compound	space group	case	method	remark	result
CH₂ substituting for N in freestanding monolayer h-BN	-	-	r2SCAN+rVV10	the same atoms are lower as another defect; such values missed their lab check	(+/0) charge transition level above the VBM 1.82 eV; ε(+1/0) vs. vacuum -4.22 eV; (0/−) charge transition level above the VBM 2.28 eV; ε(0/-1) vs. vacuum -3.77 eV
AlInP₂	P4̄m2	indium-site arsenic (As_In)	DD-RSH-CAM	a charge may not be stable	(0/−) charge transition level above the VBM 2.19 eV; (0/−) charge transition level below the CBM 0.19 eV; (−/2−) charge transition level above the VBM 2.20 eV; (−/2−) charge transition level below the CBM 0.18 eV
luzonite AlGa₃As₄	P4̄3m	arsenic-site fluorine (F_As), alloy with an ordered atomic arrangement	DFT-HSE06	a charge may not be stable	(0/2−) charge transition level above the VBM 1.45 eV; (0/2−) charge transition level below the CBM 0.22 eV
wurtzite AlN	P63mc	Os on Al's site, net spin 2 μB at charge +3 and 1 μB at charge +2	DFT-r2SCAN	this method missed its lab check	(3+/2+) charge transition level above the VBM 0.15 eV; (3+/2+) charge transition level below the CBM 4.75 eV
HfZrO4	P-1	Re on Zr's site, an ordered alloy	DD-RSH-CAM	spin-orbit coupling matters here, and is left out; less sure for a partly filled d or f shell; an unsure finite-size correction	(4−/5−) charge transition level above the VBM 5.81 eV; (4−/5−) charge transition level below the CBM 0.72 eV
o-hafnium dioxide	Pca2₁	hafnium-site yttrium complexed with hafnium-site silicon (Y_Hf–Si_Hf), lowest formation energy configuration for each q	DFT-HSE06	the pair may not be bound; not checked against measurements	(−/3−) charge transition level above the VBM 5.23 eV; pressure coefficient of the (-1/-3) transition level relative to the valence band maximum 21 meV/GPa; linear pressure coefficient of E_CBM − ε(-1/-3) -13 meV/GPa
Cr-for-W substitution in a suspended 2H Janus WSSe monolayer	-	-	r2SCAN+rVV10 + SOC	its spin or shape changed in this method; such values missed their lab check	(0/−) charge transition level above the VBM 1.33 eV; (0/−) charge transition level below the CBM 0.25 eV; ε(0/-1) vs. vacuum -4.09 eV
tantalum(V) nitride (Ta₃N₅)	Cmcm	nitrogen-site phosphorus (P_N), Wyckoff position 8f, coordinated by 4 Ta at 2.12 Å on average	r2SCAN with HSE06 band edges	a charge may not be stable	(2+/0) charge transition level above the VBM 1.79 eV; (2+/0) charge transition level below the CBM 0.48 eV
C	Fd-3m	Si on C's site next to interstitial H, net spin 1 μB at charge 0 and 0 μB at charge -1, in a metastable form at charge 0	HISS	the pair isn't bound at some charges; this method missed its lab check	(0/−) charge transition level above the VBM 3.75 eV; (0/−) charge transition level below the CBM 2.27 eV
rhombohedral perovskite lanthanum aluminum oxide	-	molybdenum in an interstitial position (Moᵢ)	DD-RSH-CAM	a lower state may be missing; less sure for a partly filled d or f shell; r2SCAN misplaces the host's 4f levels; the host's gap may be too wide; this method missed its lab check	(2+/+) charge transition level above the VBM 3.88 eV; (2+/+) charge transition level below the CBM 2.54 eV; (+/0) charge transition level above the VBM 4.80 eV; (+/0) charge transition level below the CBM 1.62 eV; (0/−) charge transition level above the VBM 5.55 eV; (0/−) charge transition level below the CBM 0.87 eV
molybdenum interstitial in amorphous ZrO₂	-	mean of per-cell minimum-energy sites	HSE06 on r2SCAN geometries	not checked against measurements; a learned potential made the glass; charge or spin leaves the guest in some cells	(3+/2+) charge transition level above the VBM 3.87 eV
sinoite (disilicon dinitride oxide)	-	silicon-site bismuth (Bi_Si), spin state with total moment 1 μB for defect charge 0 and 0 μB for defect charge -1	DD-r2SCAN	-	(0/−) charge transition level above the VBM 3.34 eV; (0/−) charge transition level below the CBM 4.71 eV
zinc-blende SiGe	F4̄3m	silicon monovacancy complexed with silicon-site boron (V_Si–B_Si), ordered compound, not a random alloy, M_tot(q = +1) = 0 μB, M_tot(q = 0) = 1 μB	DD-r2SCAN	the same atoms are lower as another defect	(+/0) charge transition level above the VBM 0.10 eV; (+/0) charge transition level below the CBM 1.00 eV
rutile titania	P4₂/mnm	titanium-site technetium (Tc_Ti), spin state with total moment 3 μB for defect charge -2 and 4 μB for defect charge -3	DFT-HSE06	depends on the cell's size	(2−/3−) charge transition level above the VBM 3.06 eV; (2−/3−) charge transition level below the CBM 0.36 eV
beta-gallia	C2/m	oxygen-site sulfur complexed with gallium-site iron (S_O–Fe_Ga), lowest formation energy configuration for each q	DFT-HSE06	not checked against measurements	(2+/0) charge transition level above the VBM 1.60 eV; pressure coefficient of the (+2/0) transition level relative to the valence band maximum 1 meV/GPa; linear pressure coefficient of E_CBM − ε(+2/0) 45 meV/GPa
Al₃InP₄	P4̄3m	chlorine in an interstitial position (Clᵢ), alloy with an ordered atomic arrangement	DD-RSH-CAM	a lower state may be missing; this method missed its lab check	(+/−) charge transition level above the VBM 1.46 eV; (+/−) charge transition level below the CBM 1.09 eV